{"formula": "gas-phase reaction RuCpEt(CO)2 → RuCp(CO)2 + Et", "xc": "PBE0-D3(BJ)", "d_reactant(Ru-C), leaving ligand [angstrom]": 2.145, "Σ(Wiberg-Mayer bond orders) to the leaving ligand": 0.70, "relaxed force constant of the bond that breaks [N/m]": 186, "Bader charge of the leaving ligand in the reactant [e]": -0.19, "electronic dissociation energy to frozen fragments [kJ mol⁻¹]": 263}
{"formula": "the gas-phase reaction Ru(EtCp)Et(CO)2 → Ru(EtCp)Et(CO) + CO", "xc": "PBE0-D3(BJ)", "d_reactant(Ru-C), leaving ligand [angstrom]": 1.852, "Σ(Wiberg-Mayer bond orders) to the leaving ligand": 1.09, "relaxed force constant of the bond that breaks [N/m]": 350, "Bader charge of the leaving ligand in the reactant [e]": -0.19, "electronic dissociation energy to frozen fragments [kJ mol⁻¹]": 271}
{"formula": "gas-phase reaction RuCpEt(CO)2 → RuCpEt(CO) + CO", "xc": "PBE0-D3(BJ)", "d_reactant(Ru-C), leaving ligand [angstrom]": 1.851, "Σ(Wiberg-Mayer bond orders) to the leaving ligand": 1.09, "relaxed force constant of the bond that breaks [N/m]": 351, "Bader charge of the leaving ligand in the reactant [e]": -0.18, "electronic dissociation energy to frozen fragments [kJ mol⁻¹]": 271}